First-principles data

Within HSE06, the point defect Al_{Cu} in Sr2CuF6 (Cmce) (1/4 substitution) is found to have a theoretical ε(lowest unoccupied) − ε(highest occupied) of 2.359 eV, a net spin magnetisation per cell of 2 μB and a maximum spin magnetic moment on a single atom of 0.824 μB.
The point defect Se_{S} (site 1 of 3) in La3CrAlS7 (P6_3) (1/14 substitution) was studied in PBEsol (remark: doubtful: the moment doesn't fit the electron count, so bands are partly filled on this k-mesh), where its theoretical ε(lowest unoccupied) − ε(highest occupied) equals 0.000 eV.